First-principles data

At the r2SCAN+rVV10 level, monoclinic calcium tin telluride (CaSnTe2) (space group C2/m, no. 12) shows a bulk elastic modulus of 44 GPa.